DFT results

According to r2SCAN with HSE06 band edges, N on S's site in Ag2ZnSnS4 in I-42m (in the growth that favours it most) has a formation energy with Fermi level in mid gap of 3.34 eV.

At the r2SCAN level, a neutral iron vacancy (V_Fe) in LaFe2AsN in #63 (Fe-rich) shows a unrelaxed formation energy of 0.66 eV and a change of net moment of 2.9 μB.